DFT results

| crystal | symmetry | functional | bulk modulus [GPa] |
|---|---|---|---|
| MnFe<sub>2</sub>Ru | I4/mmm | MACE-MPA-0 (machine-learned potential) | 146 |
| Ba4Ag | Pm-3m | HSE | 12 |
| PdAuIn2 | Fm-3m | PET-OMAD-S (machine-learned potential) | 106 |
| GaAl3P3As | Pmm2 | GGA-PBEsol | 82 |
| Zr<sub>2</sub>ZnIn | Pmmm | HSE | 102 |
| Lu6CoRhNi4 | I4/mmm | MACE-MPA-0 (machine-learned potential) | 98 |
| Cu<sub>2</sub>HgSiS<sub>2</sub>Se<sub>2</sub> | Fmm2 | PET-OMAD-S (machine-learned potential) | 72 |
| AlVO<sub>4</sub> | F-43m | GGA-PBEsol | 100 |
| YNi<sub>2</sub>Zn | P6<sub>3</sub>/mmc | SevenNet-0 (machine-learned potential) | 100 |
| CdGeSe<sub>2</sub> | P4/mmm | HSE | 66 |
| RbLi2ScAs2 | P-3m1 | DFT-LDA | 43 |
| Y2SeS2 | C2/m | GGA-PBEsol | 49 |
| Hf3NbBi2P2 | P3m1 | PET-OMAD-S (machine-learned potential) | 121 |
| TaRhAuMn | I-4m2 | MACE-MPA-0 (machine-learned potential) | 179 |
| Mg<sub>3</sub>ZnIn<sub>2</sub> | P4/mmm | GGA-PBEsol | 48 |
| Ca<sub>2</sub>PdRh | Fm-3m | HSE | 65 |